Simulation summary

When a neutral W vacancy (next to 6 Te) in W2V2S5Te3 (P3m1) (36-atom cell) is calculated with BEEF-vdW, the electronic DOS in a window of about ±0.4 eV centered on the Fermi energy is 0.455 states/eV per atom, the DOS spin polarization near EF is -16.70 %, the total spin magnetic moment of the cell is 5.241 μ_B and the largest local spin magnetic moment μ_spin is 0.959 μ_B.
We ran MS-PBEl on a neutral zirconium antisite on the hafnium site (site 1 of 3) in trigonal HfZrCN (P3m1) (periodic cell with 36 atoms) and found that its electronic DOS in a window of about ±0.4 eV centered on the Fermi energy is 0.222 states/eV per atom.
When orthorhombic La3Ru (Pnma) is calculated with HISS, the electronic DOS in a window of about ±0.4 eV centered on the Fermi energy is 0.787 states/eV per atom.
We ran HISS+SOC on the cubic BaSiF6 (001) surface (Fm-3m) (12.8 Å thick) (remark: doubtful: it includes the strain energy of another functional's geometry) and found that its specific surface energy is 0.27 J/m².